crystal; symmetry; system; functional; remark; result
fluorine-doped silicate glass (SiOF) with 7 at% F (Si36F8O68 supercell); -; reaction Si-F + H2 → Si-H + HF of one molecule with one Si-F bond, at one 1.58 Å bond picked as typical, with the attacked Si bonded to F at 1.58, O at 1.61, O at 1.61 and O at 1.61 Å, and the leaving F to 1 Si; rev-vdW-DF2 on r2SCAN+rVV10 geometries; "the same calculation in r2SCAN+rVV10 missed its lab check on reaction energies; the glass is a bond-switching model"; reaction energy E_rxn (w.r.t. the isolated molecule and bare glass, by-product outgassed, negative if downhill) 1.31 eV
NMe3 adsorbed on bare NiAl(110); -; coverage 1.08 per nm², intact; r2SCAN+rVV10; this method missed its lab check; E_ads (negative for stable adsorption) -1.11 eV
Td-niobium iridium tetratelluride; -; r2SCAN structure, axes a < b < c; HSE06 + Boltzmann transport with a constant relaxation time; "the same calculation in r2SCAN missed its lab check on Hall coefficients for a constant mean free path; without dispersion, so weakly bound layers or chains may lie too far apart; its Fermi surface is small, so slight doping could change this greatly; this method found a gap on its coarse mesh, which may be false; so anisotropic that a polycrystal's value can lie far from the mean"; "ordinary low-field Hall coefficient R_H for B ∥ a at 295 K (negative for electrons) 898 ×10⁻¹⁰ m³/C; weak-field ordinary Hall coefficient at 295 K with the magnetic field along the b axis 331 ×10⁻¹⁰ m³/C; normal Hall coefficient at 295 K in a weak magnetic field parallel to c (negative for n-type conduction) -175 ×10⁻¹⁰ m³/C; ordinary R_H at 295 K (low-field limit, directional average, negative if electron-like) 352 ×10⁻¹⁰ m³/C"
partially F-substituted Si(111):H (one H per top Si atom, 0.9 H nm⁻² exchanged for F); -; reaction H(surface) + 1/2 F2(g) → F(surface) + 1/2 H2(g), 1.15 nm² cell; RPBE//r2SCAN+rVV10; r2SCAN+rVV10 missed its lab check on metals; average reaction energy from zero to this coverage -3.54 eV
Si3Ge (P-4m2) with P on 2.08% of the Ge sites (2.5×10²⁰ cm⁻³); -; ordered alloy, periodic array of neutral dopants, at the undoped r2SCAN lattice; DFT-r2SCAN; the same calculation in HSE06 missed its lab check; relative shift in the optical (conductivity) effective mass caused by the spin–orbit interaction (undoped host, rigid-band model, matched electron concentration) 0.0 %
[RuF(OH)3(H2O)2] dissolved in water; -; octahedral, triplet; ωB97M-V/SMD//B3LYP-D4 with no outer waters; -; "q_IAO(Ru) 1.70 e; IAO charge q(F) of the ligand atom -0.66 e; average IAO charge per water ligand 0.17 e; mean partial charge per coordinated hydroxide in the intrinsic atomic orbital basis -0.46 e; IAO charge on the most positive H 0.444 e; unpaired spin population on the Ru atom 1.63"
CH3C(CH2)N adsorbed on Co/Si-terminated CoSi(100); -; -; RPBE//rev-vdW-DF2; the same calculation in rev-vdW-DF2 missed its lab check; formation energy (gas-phase references: CH4, NH3, H2) 3.80 eV
SiClI2(ads) on Si-terminated WSi2(112), tetragonal phase; -; -; rev-vdW-DF2; -; "total net Bader charge summed over the adsorbate atoms -0.26 e; ΔΦ upon adsorption (1 adsorbate per 1.24 nm²) 0.29 eV; harmonic ν_max of the adsorbate 511 cm⁻¹"
SiH3(NMe2) adsorbed on amorphous HfO2 with 6.7 F per nm²; -; coverage 0.84 per nm², intact; RPBE-D3//r2SCAN+rVV10; "not checked against measurements; one small patch, and a learned potential made the glass; the surface is metastable, as it has a lower form"; E_ads (negative for stable adsorption) -1.15 eV
GeSi3; P-4m2; gadolinium replacing silicon, an ordered alloy, on the 2g site with 2 Si + 2 Ge neighbours at a mean 2.38 Å; DFT-r2SCAN; -; "nearest-neighbour Gd–Ge distance, charge state +1 2.69 Å; off-centre displacement of the Gd atom at charge +1 0.97 Å; nearest-neighbour Gd–Ge distance, charge state 0 2.72 Å; off-centre displacement of the Gd atom at charge 0 0.87 Å; nearest-neighbour Gd–Si distance, charge state -1 2.79 Å; off-centre displacement of the Gd atom at charge -1 0.97 Å"
F_O in low-density a-InGaZnO4 (5.24 g/cm³); -; at an O site originally bonded to Ga at 1.87 Å, In at 2.11 Å, In at 2.15 Å; HISS; "a learned potential made the glass; not checked against measurements; one site in one model"; "O vacancy filling energy relative to ½F2 (q = 0 empty, q = +1 filled, E_F at the CBM, negative if exothermic) -3.86 eV; O vacancy filling energy relative to ½F2 (q = +2 empty, q = +1 filled, E_F at the CBM, negative if exothermic) -5.12 eV"
W2N; I41/amd; Ti migration by the vacancy mechanism, on W's site, paired with a vacancy of W; HSE06 on r2SCAN geometries; "not checked against measurements; may be off by 1 eV or more, as the host rearranges round the W vacancy; the host's order may not be its lowest; a hybrid on so coarse a k-mesh is unreliable in a metal; activation energies built on it missed their lab check"; "activation energy for migration in three dimensions 6.40 eV; highest saddle-point energy for solute jumps, relative to the most stable solute–vacancy pair 6.40 eV"
single Cu adatom on 0.25 ML O/Cu(111); -; -; r2SCAN+rVV10; the added element's arrangement is assumed; "shortest interatomic distance to O at the equilibrium adsorption site (lowest in energy) 1.85 Å; adatom z coordinate at its ground-state site, with the clean surface's topmost atom at z = 0 0.65 Å; atoms-in-molecules (AIM) charge at the lowest-energy site 0.69 e; magnitude of the adatom's Hirshfeld magnetic moment (spin only) at the lowest-energy site 0.00 Bohr magnetons"
CuAu-ordered GaAlAs2; -; chromium replacing aluminum, an ordered alloy; DD-RSH-CAM; this method missed its lab check; "most positive thermodynamically stable charge state 1 e; lower limit of the stable charge states -1 e"
gallium nitride; -; ruthenium replacing gallium, net spin 1 μB at charge 0 and 2 μB at charge -1, in a metastable form at charge -1; DFT-r2SCAN; "the carrier changes its orbital on the way; one charge would lose its carrier to a band; from an extrapolated curve; such barriers missed their lab check, and real ones can be far lower"; classical h⁺ capture barrier (CCD curve crossing, q_initial = -1) 1.84 eV
RuAl; Pm-3m; free-standing 1.12 nm thick (111) film, 13 atomic layers, both faces Al-terminated; DFT-r2SCAN; this method missed its lab check on elements' work functions; workfunction ϕ 4.59 eV